Simulation summary

We ran rev-vdW-DF2 on a sheet of 2H-SnS2 [P-3m1] (2 layers) and found that its electron effective mass m* is 0.39 m_e.

We ran HSE06+D3(BJ) on neutral V_H (site 3 of 4) in AgCN₄H₄ [P-1] (cell size N_atoms = 40) and found that its calculated widest gap in the density of states around EF is 2.905 eV, its calculated occupied-unoccupied gap is 2.905 eV and its cell spin magnetic moment is 1 μ_B.

We ran HISS on the (11-20) surface of Ti4InGeC2 [P-6m2] (6.2 Å film) and found that its electronic DOS in a window of about ±0.2 eV centered on the Fermi energy is 0.353 states/eV per atom.

When Ag substituting for Hf (4-fold site) in Hf3Ge2 [P4/mbm] (1 in 18) is calculated with BEEF-vdW, the electronic DOS in a window of about ±0.4 eV centered on the Fermi energy is 0.587 states/eV per atom.

We ran OFR2 on Rh_Co in Co₂La [Fd-3m] (25% Rh doping) and found that its electronic DOS in a window of about ±0.4 eV centered on the Fermi energy is 0.927 states/eV per atom, its spin polarisation in the vicinity of the Fermi level is -37.44 %, its cell spin magnetic moment is 2.151 μ_B and its largest single-site spin moment (m_max) is 0.939 μ_B.

When neutral Fᵢ in Cl₆CsInZn [P312] (cell size N_atoms = 27) is calculated with PBEsol, the cell spin magnetic moment is 1 μ_B and the largest single-site spin moment (m_max) is 0.543 μ_B.

When S_Sb (7-fold site) in Ba₅Sb₄ [P2₁/c] (site fraction 1/16) is calculated with PBEsol+D3(BJ) (remark: doubtful: differences from other cells or methods may come from unequal k-meshes, smearings or other settings), the largest single-site spin moment (m_max) is 0.000 μ_B.

When the (100) face of Ni₂ScZr₂ [P4/mbm] (14.5 Å thick film) is calculated with HSE06, the work function Φ is 3.8 eV.